r2SCAN with semicore states gives an In atom (bonded to 6 O at 2.14 to 2.21 Å) in amorphous In-Ga-Zn oxide (In:Ga:Zn = 2:1:2) (defect-free, quenched sample 6) (remark: such values missed their lab check, which had only other elements; a learned potential made the glass) a nuclear quadrupole interaction constant C_Q(¹¹⁵In) of -111 MHz. LAK on r2SCAN geometries predicts that an In atom (bonded to 6 O at 2.10 to 2.43 Å) in a-InGaO (In:Ga = 2:1) (defect-free, quenched sample 8) (remark: such values missed their lab check, which had only other elements; a learned potential made the glass) has a nuclear quadrupole interaction constant C_Q(¹¹⁵In) of -197 MHz. r2SCAN with semicore states gives an In atom (bonded to 5 O at 2.05 to 2.17 Å) in In-Ga-Zn oxide (amorphous, 5:1:6 metal atomic ratio) (defect-free, quenched sample 5) (remark: such values missed their lab check, which had only other elements; a learned potential made the glass) a nuclear quadrupole interaction constant C_Q(¹¹⁵In) of 239 MHz. r2SCAN predicts that an In atom (bonded to 5 O; 3.67 Å from the defect) at an O vacancy with one H 2.8 Å away (charge -1; as H on metal; the missing O was bonded to 3 In; the metals nearest to the vacant site are In at 1.6 Å, In at 1.8 Å, In at 2.3 Å, In at 3.2 Å and Ga at 3.6 Å) in In-Ga-Zn oxide (amorphous, 3:1:1 metal atomic ratio) (remark: such values missed their lab check, which had only other elements; a learned potential made the glass; it may ionize in a larger cell; metals trap two of the electrons, and in HSE06 such forms are almost never as stable as charge +1) has a nuclear quadrupole interaction constant C_Q(¹¹⁵In) of 295 MHz and an asymmetry parameter of the nuclear quadrupole interaction of 0.36. r2SCAN gives an In atom (bonded to 5 O; 2.88 Å from the defect) at interstitial H (charge +1; as a hydroxyl; nearest metals Zn at 2.3 Å, Ga at 2.5 Å, Ga at 2.6 Å, In at 2.6 Å and In at 2.9 Å) in In-Ga-Zn oxide (amorphous, 2:1:3 metal atomic ratio) (remark: such values missed their lab check, which had only other elements; a learned potential made the glass) a nuclear quadrupole interaction constant C_Q(¹¹⁵In) of 89 MHz and an asymmetry parameter of the nuclear quadrupole interaction of 0.19. r2SCAN predicts that an In atom (bonded to 6 O; 3.29 Å from the defect) at interstitial H (charge -1; as a hydroxyl; nearest metals Ga at 2.6 Å, In at 2.7 Å, In at 2.9 Å, In at 2.9 Å and Ga at 2.9 Å) in a-InGaO (In:Ga = 1:1) (remark: such values missed their lab check, which had only other elements; a learned potential made the glass; metals trap two of the electrons, and in HSE06 such forms are almost never as stable as charge +1) has a nuclear quadrupole interaction constant C_Q(¹¹⁵In) of 248 MHz and an asymmetry parameter of the nuclear quadrupole interaction of 0.25. r2SCAN predicts that an In atom (with a share of the trapped electrons; neighbours O at 2.17, 2.19, 2.20 and 2.25 Å; nearest metal In at 2.94 Å; 1.91 Å from the defect) at an O vacancy holding one H (charge -1; as H on metal; the missing O was bonded to 2 In and 1 Ga; nearest metals In at 1.9 Å, In at 1.9 Å, Ga at 1.9 Å, In at 3.3 Å and Ga at 3.5 Å) in amorphous In-Ga oxide (In:Ga = 1:2) (remark: such values missed their lab check, which had only other elements; a learned potential made the glass; metals trap two of the electrons, and in HSE06 such forms are almost never as stable as charge +1) has a nuclear quadrupole interaction constant C_Q(¹¹⁵In) of 276 MHz and an asymmetry parameter of the nuclear quadrupole interaction of 0.47. r2SCAN gives an In atom (bonded to 6 O; 3.81 Å from the defect) at interstitial H (charge -1; as H on metal; nearest metals Zn at 1.7 Å, In at 1.9 Å, Zn at 2.8 Å, Zn at 3.0 Å and Zn at 3.4 Å) in a-InZnO (In:Zn = 2:1) (remark: such values missed their lab check, which had only other elements; a learned potential made the glass; usually not the lowest form at this charge; includes a lasting rearrangement of the glass) a nuclear quadrupole interaction constant C_Q(¹¹⁵In) of -171 MHz and an asymmetry parameter of the nuclear quadrupole interaction of 0.64. LAK on r2SCAN geometries predicts that an In atom (with a share of the trapped electrons; neighbours O at 2.15, 2.20, 2.31 and 2.61 Å; nearest metal In at 2.87 Å; 5.34 Å from the defect) at interstitial H (charge -1; as a hydroxyl; nearest metals Ga at 2.4 Å, Zn at 2.5 Å, In at 2.6 Å, Zn at 2.8 Å and Zn at 2.8 Å) in In-Ga-Zn oxide (amorphous, 1:3:2 metal atomic ratio) (remark: such values missed their lab check, which had only other elements; a learned potential made the glass; metals trap two of the electrons, and in HSE06 such forms are almost never as stable as charge +1) has a nuclear quadrupole interaction constant C_Q(¹¹⁵In) of -417 MHz and an asymmetry parameter of the nuclear quadrupole interaction of 0.43. HSE06 on r2SCAN geometries predicts that an In atom (bonded to 5 O; to 6 O without the defect; 2.42 Å from the defect) at an O vacancy (charge +2; the missing O was bonded to 2 In and 1 Ga; nearest metals Ga at 2.1 Å, In at 2.4 Å, In at 2.4 Å, In at 3.5 Å and Ga at 3.7 Å) in In-Ga-Zn oxide (amorphous, 3:2:1 metal atomic ratio) (remark: such values missed their lab check, which had only other elements; a learned potential made the glass) has a nuclear quadrupole interaction constant C_Q(¹¹⁵In) of 292 MHz. LAK on r2SCAN geometries predicts that an In atom (bonded to 5 O at 2.07 to 2.19 Å) in In-Ga-Zn oxide (amorphous, 1:1:2 metal atomic ratio) (defect-free, quenched sample 8) (remark: such values missed their lab check, which had only other elements; a learned potential made the glass) has a nuclear quadrupole interaction constant C_Q(¹¹⁵In) of -172 MHz. LAK on r2SCAN geometries gives an In atom (with a share of the trapped electrons; neighbours O at 2.09, 2.22, 2.27 and 2.29 Å; nearest metal In at 2.86 Å; 2.52 Å from the defect) at interstitial H (charge -1; as a hydroxyl; nearest metals In at 2.5 Å, In at 2.6 Å, In at 2.8 Å, In at 3.0 Å and In at 3.3 Å) in amorphous In-Ga oxide (In:Ga = 3:1) (remark: such values missed their lab check, which had only other elements; a learned potential made the glass; it may ionize in a larger cell; metals trap two of the electrons, and in HSE06 such forms are almost never as stable as charge +1) a nuclear quadrupole interaction constant C_Q(¹¹⁵In) of -284 MHz and an asymmetry parameter of the nuclear quadrupole interaction of 0.52. LAK on r2SCAN geometries predicts that an In atom (with a share of the trapped electrons; neighbours O at 2.09, 2.11 and 2.15 Å; nearest metal In at 2.85 Å; 3.78 Å from the defect) at interstitial H (charge -1; as a hydroxyl; nearest metals Ga at 2.4 Å, In at 2.7 Å, In at 2.7 Å, In at 2.9 Å and In at 3.1 Å) in In-Ga-Zn oxide (amorphous, 4:1:1 metal atomic ratio) (remark: such values missed their lab check, which had only other elements; a learned potential made the glass; metals trap two of the electrons, and in HSE06 such forms are almost never as stable as charge +1; includes a lasting rearrangement of the glass; the sign means little, as η is near 1) has a nuclear quadrupole interaction constant C_Q(¹¹⁵In) of -207 MHz and an asymmetry parameter of the nuclear quadrupole interaction of 0.85. LAK on r2SCAN geometries predicts that an In atom (bonded to 5 O; 3.21 Å from the defect) at interstitial H (charge -1; as a hydroxyl; nearest metals Ga at 2.3 Å, Ga at 2.3 Å, Ga at 2.7 Å, In at 2.8 Å and In at 2.9 Å) in In-Ga-Zn oxide (amorphous, 2:3:1 metal atomic ratio) (remark: such values missed their lab check, which had only other elements; a learned potential made the glass; metals trap two of the electrons, and in HSE06 such forms are almost never as stable as charge +1) has a nuclear quadrupole interaction constant C_Q(¹¹⁵In) of 246 MHz. HSE06 on r2SCAN geometries gives an In atom (bonded to 6 O; 2.74 Å from the defect) at interstitial H (charge +1; as a hydroxyl; nearest metals Zn at 2.2 Å, In at 2.5 Å, In at 2.7 Å, Zn at 2.8 Å and Zn at 2.9 Å) in a-InZnO (In:Zn = 1:2) (remark: such values missed their lab check, which had only other elements; a learned potential made the glass) a nuclear quadrupole interaction constant C_Q(¹¹⁵In) of -308 MHz. LAK on r2SCAN geometries gives an In atom (bonded to 5 O and 1 H; to 6 O without the defect; 2.18 Å from the defect) at interstitial H (charge -1; as H on metal; nearest metals Zn at 1.7 Å, In at 1.9 Å, In at 2.2 Å, In at 2.8 Å and In at 3.2 Å) in In-Ga-Zn oxide (amorphous, 3:1:2 metal atomic ratio) (remark: such values missed their lab check, which had only other elements; a learned potential made the glass; usually not the lowest form at this charge) a nuclear quadrupole interaction constant C_Q(¹¹⁵In) of 293 MHz.